DFT results

compound  method  remark  energy of adsorption from the free atom (negative for stable adsorption) [eV]
single Cu atom adsorbed on a pseudomorphic Ag bilayer on Ru(0001)  RPBE  the same calculation in r2SCAN+rVV10 missed its lab check on metal adatoms; a lower site may have been missed; the adatom is metastable, as it's lower once it enters or rearranges the surface; the added element's arrangement is assumed  -2.831
a single Ta adatom on Cu(100) under 1.5% of biaxial tension  DFT-PBEsol  the same calculation in r2SCAN+rVV10 missed its lab check on metal adatoms; functionals disagree on its spin  -5.305
single Sb adatom on the Rh(110) surface  DFT-PBEsol  not checked against measurements  -5.777
W/Al(111) (single adatom, 3% biaxial compression)  RPBE  the same calculation in r2SCAN+rVV10 missed its lab check on metal adatoms; the adatom is metastable, as it's lower once it enters or rearranges the surface  -3.980